According to DFT (PBEsol), ordered Cd0.25Zn0.75Se0.75Te0.25 (R3m) (lattice parameters set to MgZn3Se3Te values) has a hole mass (harmonic mean over directions) of 0.204 m_e.
At the PBEsol+U level, ordered Cd0.75Hg0.25S0.75Se0.25 (Amm2) shows a hole mass (harmonic mean over directions) of 0.150 m_e.
At the vdW-DF-cx level, MgSn2Se3 (C2/m) (C2/m order) (remark: doubtful) shows a hole mass (harmonic mean over directions) of 0.236 m_e.
At the optB86b-vdW level, the yttrium copper sulfide YCuS2 (P3m1) shows a hole mass (harmonic mean over directions) of 0.556 m_e.
At the rev-vdW-DF2 level, cyclododecasulfur (elemental sulfur) (remark: doubtful) shows a hole mass (harmonic mean over directions) of 1.619 m_e.
According to DFT (PBEsol), Lu2CN2O2 (P63/mmc) has a hole mass (harmonic mean over directions) of 2.356 m_e.
At the DFT (PBEsol) level, ordered Cd0.75Zn0.25S0.25Te0.75 (R3m) (remark: doubtful: the gap is so narrow that the bands may be inverted) shows a hole mass (harmonic mean over directions) of 0.125 m_e.
At the PBEsol+D3 level, C2H6S2 (P212121) shows a hole mass (harmonic mean over directions) of 3.836 m_e.
According to HISS+SOC, orthorhombic perovskite barium titanium oxide (under +5.4% shear between [001] and [010]) (remark: doubtful) has a hole mass (harmonic mean over directions) of 1.162 m_e.
According to HSE06 hybrid DFT, C10H8Br2F2N2Pd (P-1) (at 0.5 gigapascals) (remark: doubtful) has a hole mass (harmonic mean over directions) of 1.969 m_e.
According to r2SCAN meta-GGA, Zn7S3Se4 (Imm2) (-0.5% equibiaxial strain in (001)) has a hole mass (harmonic mean over directions) of 0.367 m_e, an energy relative to the unstrained cell of 0.326 meV/atom and a mean in-plane stress, positive in tension of -0.441 GPa.
According to EV93, CF-type calcium monoaluminate (at 8 gigapascals) has a hole mass (harmonic mean over directions) of 1.427 m_e.
At the TASK level, Ga2BPAs2 (Imm2) (+3% equibiaxial strain in (001)) shows a hole mass (harmonic mean over directions) of 0.191 m_e.
According to DFT-LDA, HfH2S2 (C2/m) (lattice parameters set to HfH2Se2 values) (remark: doubtful) has a hole mass (harmonic mean over directions) of 0.379 m_e.
According to DFT (PBEsol), ordered Mg0.5Cd0.25Zn0.25Te (C2) has a hole mass (harmonic mean over directions) of 0.283 m_e and an energy relative to the P-4m2 order of -3.801 meV/atom.
Measurements on CdS (wurtzite, P63mc) find a hole mass of 0.8 m_e. At the DFT (PBEsol) level, hawleyite (cadmium(II) sulfide) shows a hole mass (harmonic mean over directions) of 0.272 m_e.
At the rev-vdW-DF2 level, Ga3Se2S (P3m1) (+1.5% equibiaxial strain in (0001)) shows a hole mass (harmonic mean over directions) of 0.174 m_e, an energy relative to the unstrained cell of 3.375 meV/atom and a mean in-plane stress, positive in tension of 1.595 GPa.
At the r²SCAN-L level, CaSc2O4 (Fd-3m) shows a hole mass (harmonic mean over directions) of 1.644 m_e.
At the DFT (PBEsol) level, the radium tin chloride RaSnCl6 (R-3) shows a hole mass (harmonic mean over directions) of 1.801 m_e, a shear modulus (Hill average) of 11.60 GPa, a Young's modulus (Hill average) of 29.66 GPa, an elastic constant C11 of 28.55 GPa and an elastic constant C12 of 12.36 GPa.
According to GLLB-SC, RbInI4O12 (C2) (+1% equibiaxial strain in (001)) (remark: doubtful) has a hole mass (harmonic mean over directions) of 4.569 m_e.
At the DFT (PBEsol) level, β-magnesium pyrovanadate (+3% equibiaxial strain in (001)) (remark: doubtful) shows a hole mass (harmonic mean over directions) of 2.461 m_e.
At the N12 level, In2Ga4Te3S3 (Cm) (remark: doubtful) shows a hole mass (harmonic mean over directions) of 0.502 m_e.
According to r2SCAN meta-GGA, lanthanum lutetium oxide (P3m1) (+1.6% biaxial strain parallel to (11-20), zero out-of-plane strain) (remark: doubtful) has a hole mass (harmonic mean over directions) of 1.255 m_e.
According to rev-vdW-DF2, ordered Ga0.75Al0.25Se0.5S0.5 (P3m1) (uniaxially strained by +2.4% along [1-100]) has a hole mass (harmonic mean over directions) of 0.341 m_e, an energy relative to the unstrained cell of 3.573 meV/atom and a uniaxial stress, positive in tension of 2.120 GPa.